Simulation summary

formula & system & method & remark & result \\
\hline
hydroxylated monoclinic HfO₂(1̄11) surface (2.3 terminal OH/nm², 2.3 bridging OH/nm²) & Cl atom (bonded to Sn, and to Hf of the surface; Cl-Sn 2.57 Å, Cl-surface Hf 2.64 Å) of intact adsorbed SnCl4, at a coverage of 0.76/nm² & HSE06 ΔSCF on r2SCAN+rVV10 geometries & its lab check passed, but had no case like this; a bond of the surface opens & E_B(Cl 2p3/2) (adsorbate-free surface E_vac = 0, calibrated to one experimental line) 204.03 eV \\
Si₀.₅Ge₀.₅(100) with OH and H coadsorbed at the Si and Ge sites, respectively, of every dimer, on alternate sides of the row & Cl atom (in Cl3Ti; bonded to Ti; accepting an H bond from O; one of 3 alike) of the adsorbed product of the step O-H* + TiCl4 → O-TiCl3* + HCl, at a coverage of 0.82/nm² & PBEsol ΔSCF on r2SCAN+rVV10 geometries & its lab check passed, but had no case like this; one random arrangement of the alloy; the product may have lower forms; less sure, as electrons probably drifted into a level that the hole pulls down & E_B(Cl 2p3/2) (adsorbate-free surface E_vac = 0, calibrated to one experimental line) 203.80 eV \\
(101̄0) surface of AlN with one NH₂ group bound to each outermost aluminum atom and one hydrogen atom to each outermost nitrogen atom & Cl atom (bonded to Ti; one of 4 alike) of intact adsorbed TiCl4, at a coverage of 1.08/nm² & r2SCAN ΔSCF on r2SCAN+rVV10 geometries & its lab check passed, but had no case like this & E_B(Cl 2p3/2) (adsorbate-free surface E_vac = 0, calibrated to one experimental line) 202.36 eV \\
clean Ir(111) surface & Cl atom (in a molecule with no bond to the surface; bonded to Si; one of 6 alike) of intact adsorbed Si2Cl6, at a coverage of 0.98/nm² & r2SCAN ΔSCF on r2SCAN+rVV10 geometries & its lab check passed, but had no case like this; at best metastable, as a reacted form is lower & Cl 2p3/2 BE (vs. E_F, one-point calibration to experiment) 199.82 eV \\
clean Si(111)(2×2), adatom–rest-atom model & Cl atom (bonded to Si of the surface) of reacted SiMe3Cl (split into C3H9Si (on Si) and Cl (on Si)), at a coverage of 0.65/nm² & r2SCAN ΔSCF on r2SCAN+rVV10 geometries & its lab check passed, but had no case like this; the real surface's full reconstruction is left out; other products may be lower & E_B(Cl 2p3/2) (adsorbate-free surface E_vac = 0, calibrated to one experimental line) 203.80 eV \\
bare GaAs (110) substrate & Cl atom (bonded to Ta; one of 5 alike) of intact adsorbed TaCl5, at a coverage of 0.74/nm² & r2SCAN ΔSCF on r2SCAN+rVV10 geometries & its lab check passed, but had no case like this; less sure, as electrons probably drifted into a level that the hole pulls down & E_B(Cl 2p3/2) (adsorbate-free surface E_vac = 0, calibrated to one experimental line) 204.00 eV \\
hydroxylated α-cristobalite SiO₂(101) (single silanols, 4.9 OH/nm²) & Cl atom (in CH3Cl3W; bonded to W; accepting an H bond from O; one of 3 alike) of the adsorbed product of the step O-WCl4* + AlMe3 → O-WMeCl3* + AlMe2Cl (earlier: WCl5 binds at O-H and loses Cl as HCl), at a coverage of 0.61/nm² & r2SCAN ΔSCF on r2SCAN+rVV10 geometries & its lab check passed, but had no case like this; the product may have lower forms & E_B(Cl 2p3/2) (adsorbate-free surface E_vac = 0, calibrated to one experimental line) 204.45 eV \\
clean Cu(111) surface & Cl atom (bonded to Al, and to Cu of the surface; Cl-Al 2.20 Å, Cl-surface Cu 2.60 Å) of intact adsorbed Al2Cl6, at a coverage of 1.14/nm² & PBEsol ΔSCF on r2SCAN+rVV10 geometries & its lab check passed, but had no case like this; partly dissociated, with a bond stretched by over 18%; at best metastable, as a reacted form is lower & Cl 2p3/2 BE (vs. E_F, one-point calibration to experiment) 198.53 eV \\
clean CoSi₂(111) surface with Si–Co–Si trilayer termination & Cl atom (bonded to W, and to Si of the surface; one of 3 alike) of intact adsorbed WCl5, at a coverage of 0.91/nm² & RPBE ΔSCF on r2SCAN+rVV10 geometries & its lab check passed, but had no case like this; may be in another magnetic state; at best metastable, as a reacted form is lower & Cl 2p3/2 BE (vs. E_F, one-point calibration to experiment) 198.79 eV \\
clean Rh(111) surface & Cl atom (bonded to 3 Rh of the surface) of reacted SiHCl3 (split into Cl2Si (on Rh), H (on Rh) and Cl (on Rh)), at a coverage of 1.01/nm² & PBEsol ΔSCF on r2SCAN+rVV10 geometries & its lab check passed, but had no case like this; other products may be lower & Cl 2p3/2 BE (vs. E_F, one-point calibration to experiment) 198.73 eV \\
clean W(110) surface & Cl atom (bonded to Si) of intact adsorbed SiH2Cl2, at a coverage of 0.88/nm² & RPBE ΔSCF on r2SCAN+rVV10 geometries & its lab check passed, but had no case like this; at best metastable, as a reacted form is lower & Cl 2p3/2 BE (vs. E_F, one-point calibration to experiment) 199.12 eV \\
bare Ag(111) & Cl atom (in Cl3Ti; bonded to Ti; one of 3 alike) of the adsorbed product of the step TiCl4 → TiCl3* + Cl*, coverage 0.87 per nm² & RPBE ΔSCF on r2SCAN+rVV10 geometries & its lab check passed, but had no case like this; the product may have lower forms & Cl 2p3/2 BE (vs. E_F, one-point calibration to experiment) 198.78 eV \\
clean c-TaN(100) with a distorted structure & Cl atom (in Cl4MoO; bonded to Mo, and to Ta of the surface; one of 3 alike) of reacted MoOCl4 (split into Cl4Mo (on N and Ta) and O (on Ta)), at a coverage of 0.65/nm² & RPBE ΔSCF on r2SCAN+rVV10 geometries & its lab check passed, but had no case like this; the thin slab distorts; the surface is metastable, as it has a lower form; the slab is probably too thin, so it may be 0.4 eV off; other products may be lower & Cl 2p3/2 BE (vs. E_F, one-point calibration to experiment) 199.21 eV \\
clean (112̄0) surface of the 4H polytype of SiC & Cl atom (bonded to Hf; Cl-Hf 2.32 Å) of intact adsorbed HfCl4, at a coverage of 0.93/nm² & PBEsol ΔSCF on r2SCAN+rVV10 geometries & its lab check passed, but had no case like this & E_B(Cl 2p3/2) (adsorbate-free surface E_vac = 0, calibrated to one experimental line) 204.76 eV \\
pristine rutile TiO₂(110) & Cl atom (bonded to Ti of the surface) of the adsorbed product of the step TiCl4 → TiCl3* + Cl*, at a coverage of 0.87/nm² & r2SCAN ΔSCF on r2SCAN+rVV10 geometries & its lab check passed, but had no case like this; the product may have lower forms & E_B(Cl 2p3/2) (adsorbate-free surface E_vac = 0, calibrated to one experimental line) 203.93 eV \\
β-Si3N4(0001) with 6.0 NH2 and 6.0 NH per nm² & Cl atom (in Cl3H3N2W; bonded to W; one of 3 alike) of the adsorbed product of the step N-WCl4* + N2H4 → N-WCl3(NHNH2)* + HCl (earlier: WCl5 binds at N-H and loses Cl as HCl), coverage 0.67 per nm² & HSE06 ΔSCF on r2SCAN+rVV10 geometries & its lab check passed, but had no case like this; the product may have lower forms & E_B(Cl 2p3/2) (adsorbate-free surface E_vac = 0, calibrated to one experimental line) 202.14 eV \\
clean Pt(111) surface & Cl atom (in Cl3Si; bonded to Si, and to Pt of the surface) of reacted SiHCl3 (split into Cl3Si (on Pt) and H (on Pt)), at a coverage of 0.94/nm² & PBEsol ΔSCF on r2SCAN+rVV10 geometries & its lab check passed, but had no case like this; other products may be lower & Cl 2p3/2 BE (vs. E_F, one-point calibration to experiment) 198.66 eV \\
clean Mo(110) surface & Cl atom (bonded to 3 Mo of the surface; one of 3 alike) of reacted SiMeCl3 (split into CH3Si (on Mo) and 3 × Cl (on Mo)), at a coverage of 0.89/nm² & PBEsol ΔSCF on r2SCAN+rVV10 geometries & its lab check passed, but had no case like this; other products may be lower & Cl 2p3/2 BE (vs. E_F, one-point calibration to experiment) 199.54 eV \\
(1̄11)-oriented monoclinic ZrO₂ after surface hydroxylation (4.5 × 10¹⁴ OH/cm² in bridging sites) & Cl atom (bonded to Ta) of intact adsorbed TaCl5, at a coverage of 0.75/nm² & r2SCAN ΔSCF on r2SCAN+rVV10 geometries & its lab check passed, but had no case like this; a bond of the surface opens & E_B(Cl 2p3/2) (adsorbate-free surface E_vac = 0, calibrated to one experimental line) 202.90 eV \\
hydrogen-free diamond(100) (2×1) symmetric-dimer surface & Cl atom (bonded to Mo, and to C of the surface) of intact adsorbed MoO2Cl2, at a coverage of 0.99/nm² & PBEsol ΔSCF on r2SCAN+rVV10 geometries & its lab check passed, but had no case like this; partly dissociated, with a bond stretched by over 18% & E_B(Cl 2p3/2) (adsorbate-free surface E_vac = 0, calibrated to one experimental line) 205.60 eV \\
hydroxyl-terminated beta-Ga₂O₃ (010) surface carrying 5.8 OH/nm² at terminal sites and 5.8 OH/nm² at bridging sites & Cl atom (in Cl3Ti; bonded to Ti; one of 2 alike) of the adsorbed product of the step O-H* + TiCl4 → O-TiCl3* + HCl, at a coverage of 0.73/nm² & PBEsol ΔSCF on r2SCAN+rVV10 geometries & its lab check passed, but had no case like this; the product may have lower forms & E_B(Cl 2p3/2) (adsorbate-free surface E_vac = 0, calibrated to one experimental line) 203.54 eV \\
hydroxylated hexagonal La2O3(0001), with 10.0 OH per nm² & Cl atom (bonded to Hf, and to La of the surface) of intact adsorbed HfCl4, coverage 0.83 per nm² & r2SCAN ΔSCF on r2SCAN+rVV10 geometries & its lab check passed, but had no case like this; one of several forms of this termination; the surface is metastable, as it has a lower form; a bond of the surface opens; a little less sure, as it converged slowly & E_B(Cl 2p3/2) (adsorbate-free surface E_vac = 0, calibrated to one experimental line) 202.40 eV \\
hydroxylated α-Al₂O₃ (0001) facet with bridge-bonded OH at a surface concentration of 15.3/nm² & Cl atom (in Cl5Ga2; bonded to Ga; accepting an H bond from O; Cl-Ga 2.20 Å; one of 2 alike) of the adsorbed product of the step O-H* + Ga2Cl6 → O-Ga2Cl5* + HCl, at a coverage of 0.73/nm² & r2SCAN ΔSCF on r2SCAN+rVV10 geometries & its lab check passed, but had no case like this; the product may have lower forms & E_B(Cl 2p3/2) (adsorbate-free surface E_vac = 0, calibrated to one experimental line) 202.33 eV \\
bare (001) surface of C54-TiSi₂ & Cl atom (bonded to Ti of the surface; one of 2 alike) of reacted SOCl2 (split into S (on Si and Ti), O (on Si and Ti) and 2 × Cl (on Ti)), at a coverage of 0.64/nm² & PBEsol ΔSCF on r2SCAN+rVV10 geometries & its lab check passed, but had no case like this; the thin slab distorts; the surface is metastable, as it has a lower form; other products may be lower & Cl 2p3/2 BE (vs. E_F, one-point calibration to experiment) 198.02 eV \\